| crystal | space group | case | functional | directional harmonic mean hole mass ⟨1/m_h*⟩⁻¹ [m_e] | E_strain [meV atom⁻¹] | average in-plane stress (tensile positive) [GPa] |
|---|---|---|---|---|---|---|
| W₃MoSSe₇ | P3m1, no. 156 | +1% biaxial strain in the (0001) plane | rev-vdW-DF2 | 0.941 | 2.705 | 2.208 |
| tetragonal GeO₂ | - | +1% biaxial strain in the (100) plane | GGA-PBEsol | 1.359 | 2.212 | 3.822 |